First-principles data

| compound | symmetry | case | method | ionization potential (IP) [eV] |
|---|---|---|---|---|
| H4CdZnO4 | P2/m, monoclinic | two-dimensional (2D) nanosheet, 1 layer thick | PBEsol+D3 | 3.98 |